Computed values

crystal	space group	case	functional	remark	result
SiO2	C2/c, no. 15	-0.8% uniaxial strain parallel to [001]	non-SCC DFTB (tight binding)	-	strain energy Es 0.105 meV per atom; uniaxial stress σ (positive in tension) -0.290 GPa
SnGe2Se3	C2/m	+2.25% biaxial strain in the (010) plane	DFT-PBEsol	doubtful: it includes the strain energy of another functional's geometry	strain energy Es 21.63 meV per atom
Sn3SSe5	P3m1, no. 156	-4.5% uniaxial strain parallel to [0001]	PBE+D3(BJ)	-	strain energy Es 5.283 meV per atom; uniaxial stress σ (positive in tension) -1.435 GPa
alpha-Li2O	-	(111) plane strained biaxially by -1%	PBE+D3(BJ)	-	strain energy Es 0.998 meV per atom; avg. in-plane stress (+ = tension) -2.124 GPa
Pb7S4Se3	R-3m	+2.25% uniaxial strain along [0001], other dimensions held	PET-OMat-S (machine-learned potential)	-	strain energy Es 2.942 meV per atom; uniaxial stress σ (positive in tension) 1.498 GPa
GaIn3P3Sb	Pmm2, no. 25	+3.38% [001]/[100] shear strain	DFT-PBEsol	-	strain energy Es 3.621 meV per atom; shearing stress 1.320 GPa
MoVTaSi6	P2, no. 3	(001) plane strained biaxially by +2.4%	PET-OMat-S (machine-learned potential)	-	strain energy Es 20.67 meV per atom; avg. in-plane stress (+ = tension) 9.662 GPa
Mg6SeTe5	P3m1, no. 156	+3.6% [1-100]/[0001] shear strain	MACE-MPA-0 (machine-learned potential)	-	strain energy Es 1.433 meV per atom; shearing stress 0.388 GPa
TiMo5	P4/mmm	-1% uniaxial strain along [100]	DFT-PBE	-	strain energy Es 1.663 meV per atom; uniaxial stress σ (positive in tension) -3.246 GPa
Ir2TiZn	Fm-3m, no. 225	(111) plane strained biaxially by -2.4%	PET-OMAD-S (machine-learned potential)	-	strain energy Es 25.03 meV per atom; avg. in-plane stress (+ = tension) -12.53 GPa
Sc3Ga5BAl3N12	P31m, no. 157	(10-10) plane strained biaxially by -2%	DFT-PBEsol	-	strain energy Es 9.563 meV per atom; avg. in-plane stress (+ = tension) -6.701 GPa
T1-phase NbNaO3	-	(001) plane strained biaxially by -4.5%, remaining dimensions unchanged	PET-MAD-S 1.6 (machine-learned potential)	-	strain energy Es 53.23 meV per atom; avg. in-plane stress (+ = tension) -18.25 GPa
beta-InSe	-	(0001) plane strained biaxially by +1.5%, remaining dimensions unchanged	MACE-MPA-0+D3(BJ) (machine-learned potential)	-	strain energy Es 3.792 meV per atom; avg. in-plane stress (+ = tension) 1.279 GPa
Mn2SeSO8	Amm2, no. 38	(001) plane strained biaxially by +2%	CHGNet 0.3.0 (machine-learned potential)	-	strain energy Es 2.647 meV per atom; avg. in-plane stress (+ = tension) 1.523 GPa
NiCoSi4	R-3m, no. 166	(11-20) plane strained biaxially by -2.4%, remaining dimensions unchanged	GFN1-xTB (tight binding)	-	strain energy Es 14.99 meV per atom; avg. in-plane stress (+ = tension) -7.731 GPa
Ga2In6Se5S3	P3m1, no. 156	+3% uniaxial strain parallel to [1-100]	PBE+D3(BJ)	-	strain energy Es 4.511 meV per atom; uniaxial stress σ (positive in tension) 1.814 GPa